First-principles data

When an O atom (bonded to 1 In, 1 Ga and 2 Zn at 1.83 to 2.61 Å) in InGaZnO4 in a low-density amorphous state at 5.53 g/cm³ (undefected host, quenched structure no. 7) is calculated with r2SCAN (remark: such values missed their lab check; a learned potential made the glass), the quadrupole coupling C_Q of ¹⁷O is 2.87 MHz and the field-gradient asymmetry η is 0.85.